{"formula": "SiH2I2 adsorbed on the Ni/Si-terminated (111) surface of NiSi precovered with 1.9 dmap per nm²", "case": "1.54 nm² cell, dmap: 1-dimethylamino-2-propoxide", "xc": "rev-vdW-DF2", "remark": "this method missed its lab check on clean surfaces; the layer has a lower arrangement that the search missed", "E_ad (negative = bound) [eV]": -0.87}